Cu₃IrPt₂ (Pmmm) / OFR2 / density of states within about 0.2 eV of the Fermi level: 0.745 states/eV per atom
Hf₂Mo (C2/m) / MS0 / density of states within about 0.2 eV of the Fermi level: 0.871 states/eV per atom
MoPd₈ (I4/mmm) / DFT-r2SCAN (remark: doubtful: the average over energy may be far from the value at the Fermi level itself, and can even change the other way) / density of states within about 0.2 eV of the Fermi level: 0.802 states/eV per atom
Ge₂Ru₃SiZr₃ (P6̄2m) / DFT-r2SCAN / density of states within about 0.2 eV of the Fermi level: 0.415 states/eV per atom
Co2V2Se3S3 (Pm) / PBEsol+SOC / density of states within about 0.2 eV of the Fermi level: 0.596 states/eV per atom
CaCrRh₂ (P4/mmm), pressure: 6 GPa / WC / density of states within about 0.2 eV of the Fermi level: 0.764 states/eV per atom / mean Fermi velocity: 3.282 10⁵ m/s / spin polarisation near the Fermi level: 31.88 % / largest spin moment on one atom: 1.720 μB
CaSi2 (I41/amd) / DFT-PBEsol / density of states within about 0.2 eV of the Fermi level: 0.264 states/eV per atom
KPdF3 (Pm-3m) / DFT-r2SCAN / density of states within about 0.2 eV of the Fermi level: 0.259 states/eV per atom
GeNi₃Te₄ (I4̄2m) / DFT-HSE06 / density of states within about 0.2 eV of the Fermi level: 0.506 states/eV per atom
MnNi₆Zr (P4/mmm) / AM05 / density of states within about 0.2 eV of the Fermi level: 0.874 states/eV per atom / spin polarisation near the Fermi level: -15.37 % / largest spin moment on one atom: 3.299 μB
CoPt₂ (I4/mmm) / DFT-r2SCAN / density of states within about 0.2 eV of the Fermi level: 0.694 states/eV per atom / mean Fermi velocity: 5.360 10⁵ m/s / spin polarisation near the Fermi level: -51.97 % / largest spin moment on one atom: 2.192 μB
Mg2CoAl (P63/mmc) / DFT-HSE06 / density of states within about 0.2 eV of the Fermi level: 0.523 states/eV per atom